At the RPBE level, an Ir2NiSi6(100) slab (Immm) (film thickness 3.9 Å) shows a density of states within about 0.2 eV of the Fermi energy of 0.527 states/eV per atom.
At the RPBE level, a PdPtSbSn(11-20) slab (P3m1) (film thickness 8.2 Å) shows a density of states within about 0.2 eV of the Fermi energy of 0.574 states/eV per atom.
According to GGA-PBE, a Mg3Cu5(010) slab (Amm2) (film thickness 17.9 Å) (remark: doubtful: the k-mesh, or the interpolation on it, may be too coarse) has a density of states within about 0.2 eV of the Fermi energy of 0.345 states/eV per atom.
According to GGA-PBEsol, a (100) thin film of InBi (indium bismuthide) (thickness of about 12 Å, with substitution of the outermost Bi by Sb) (remark: doubtful) has a density of states within about 0.2 eV of the Fermi energy of 0.425 states/eV per atom.
According to GGA-PBEsol, a FeB-type manganese monoboride(001) slab (Pnma) (film thickness 8.1 Å) (remark: doubtful) has a density of states within about 0.2 eV of the Fermi energy of 0.667 states/eV per atom.
According to GGA-PBEsol, an IrCoAl2(110) slab (P4/mmm) (film thickness 4.1 Å) has a density of states within about 0.2 eV of the Fermi energy of 1.092 states/eV per atom, an electron spin polarization in an energy window around EF of -47.97 % and a largest atomic spin magnetic moment of 0.890 μ_B.
According to PBE+D3(BJ), AgAl (P-6m2) has a density of states within about 0.2 eV of the Fermi energy of 0.259 states/eV per atom and a Fermi velocity averaged over the Fermi surface of 9.949 10⁵ m/s.
According to GGA-PBEsol, a NbW4(010) slab (Fmmm) (film thickness 4.5 Å) has a density of states within about 0.2 eV of the Fermi energy of 1.110 states/eV per atom.